Simulation summary

formula; symmetry; system; method; remark; result
C2GeSTi4; P-6m2, #187; -; r2SCAN+rVV10; -; electronic density of states near the Fermi level (within about 0.2 eV) 0.386 states/eV per atom
ScInBiO2; I4mm; +1.2% biaxial strain in the (001) plane; LDA; -; electronic density of states near the Fermi level (within about 0.2 eV) 0.240 states/eV per atom
rock-salt CZr; Fm-3m, #225; -; PBEsol; -; "electronic density of states near the Fermi level (within about 0.2 eV) 0.152 states/eV per atom; mean carrier speed at the Fermi energy 5.632 10⁵ m/s"
AgPPd; F-43m, #216; -; HSE06; -; "electronic density of states near the Fermi level (within about 0.2 eV) 0.428 states/eV per atom; mean carrier speed at the Fermi energy 9.280 10⁵ m/s"
BaIPtSr; P21/m, #11; -; PBEsol; -; electronic density of states near the Fermi level (within about 0.2 eV) 0.388 states/eV per atom
Ag2Ru4TaW; C2/m, #12; -; PBEsol; -; "electronic density of states near the Fermi level (within about 0.2 eV) 0.777 states/eV per atom; shear modulus (VRH average) 130.0 GPa; Hill-averaged Young's modulus 336.2 GPa; VRH Poisson's ratio 0.293; longitudinal sound velocity v_l (polycrystalline) 5.647 km/s; speed of sound (shear waves, polycrystal) 3.055 km/s"
MoCuAl; Fmmm; on the lattice of RuCuAl; LDA; -; electronic density of states near the Fermi level (within about 0.2 eV) 0.496 states/eV per atom
WPt2; Immm; -0.75% uniaxial strain along [100]; PBEsol; -; "electronic density of states near the Fermi level (within about 0.2 eV) 0.545 states/eV per atom; mean carrier speed at the Fermi energy 5.794 10⁵ m/s; strain energy per atom 1.038 meV/atom; uniaxial stress (tension positive) -3.163 GPa"
Mn2Co; P-3m1; -; optPBE-vdW; doubtful; "electronic density of states near the Fermi level (within about 0.2 eV) 0.865 states/eV per atom; spin polarization near E_F 51.64 %; maximum local spin moment 2.833 μ_B"
ZrIrAgIn; F-43m; -; TM; -; "electronic density of states near the Fermi level (within about 0.2 eV) 0.724 states/eV per atom; mean carrier speed at the Fermi energy 3.685 10⁵ m/s"
GePb3Si6; R3m, #160; keeping the Sn3GeSi6 lattice; LAK; -; electronic density of states near the Fermi level (within about 0.2 eV) 0.107 states/eV per atom
Cl2Fe2OS2Sr2; I4/mmm, #139; -; r2SCAN+SOC; -; "electronic density of states near the Fermi level (within about 0.2 eV) 0.331 states/eV per atom; maximum local spin moment 3.573 μ_B; maximum absolute local orbital moment 0.040 μ_B"
CNSn2Zr4; P-3m1, #164; -; PBEsol; -; "electronic density of states near the Fermi level (within about 0.2 eV) 0.385 states/eV per atom; shear modulus (VRH average) 83.47 GPa; Hill-averaged Young's modulus 210.3 GPa; C11 238.7 GPa; C12 88.41 GPa; C13 101.6 GPa"
IrNi5; Cmmm, #65; -2.25% biaxial strain parallel to (010); HSE06; doubtful: the cell isn't fully relaxed; "electronic density of states near the Fermi level (within about 0.2 eV) 0.248 states/eV per atom; spin polarization near E_F -3.55 %; maximum local spin moment 1.033 μ_B; strain energy per atom 8.652 meV/atom; average in-plane normal stress (+ tensile, − compressive) -4.573 GPa"
BaFeO3; Pm-3m, #221; -2.25% equibiaxial strain in (001), other strain components zero; LDA+U; -; "electronic density of states near the Fermi level (within about 0.2 eV) 0.133 states/eV per atom; spin polarization near E_F 91.28 %; maximum local spin moment 3.573 μ_B; strain energy per atom 16.32 meV/atom; average in-plane normal stress (+ tensile, − compressive) -10.04 GPa"
Au4CuSi; P4/mmm; -; AM05; -; electronic density of states near the Fermi level (within about 0.2 eV) 0.363 states/eV per atom
Pt5W; P-62m, #189; external pressure of 6 GPa; HSE06; -; electronic density of states near the Fermi level (within about 0.2 eV) 0.783 states/eV per atom
Au3BCa; P-6m2, #187; -; r2SCAN; -; "electronic density of states near the Fermi level (within about 0.2 eV) 0.354 states/eV per atom; direction-averaged ω_p 6.115 eV; bare in-plane plasma frequency ω_p,ab 5.106 eV; Drude plasma energy ħω_p along the c axis 7.749 eV; direction-averaged ρλ 12.03 10⁻¹⁶ Ω m²; (ρλ)_ab 15.87 10⁻¹⁶ Ω m²"
AsGaNi; F-43m, #216; -; WC; -; "electronic density of states near the Fermi level (within about 0.2 eV) 0.334 states/eV per atom; mean carrier speed at the Fermi energy 6.921 10⁵ m/s"
C2Cr; P6/mmm, #191; -; LDA; not the ground state; "electronic density of states near the Fermi level (within about 0.2 eV) 0.605 states/eV per atom; mean carrier speed at the Fermi energy 4.040 10⁵ m/s; maximum local spin moment 0.000 μ_B"
In2Si; I4/mcm, #140; -; r2SCAN; -; "electronic density of states near the Fermi level (within about 0.2 eV) 0.381 states/eV per atom; direction-averaged ω_p 8.842 eV; bare in-plane plasma frequency ω_p,ab 8.373 eV; Drude plasma energy ħω_p along the c axis 9.712 eV; direction-averaged ρλ 8.175 10⁻¹⁶ Ω m²; (ρλ)_ab 8.893 10⁻¹⁶ Ω m²"
Ga3Ru2; I4/mmm, #139; uniaxial strain ε = +1.5% along [100]; OFR2; -; "electronic density of states near the Fermi level (within about 0.2 eV) 0.391 states/eV per atom; strain energy per atom 1.315 meV/atom; uniaxial stress (tension positive) 3.378 GPa"
Al3Ga2Sc; P-4m2, #115; -; HSE06; -; electronic density of states near the Fermi level (within about 0.2 eV) 0.408 states/eV per atom
HfWGe2Si2; P4mm; on the lattice of NbWGe2Si2; HSE06; -; electronic density of states near the Fermi level (within about 0.2 eV) 0.233 states/eV per atom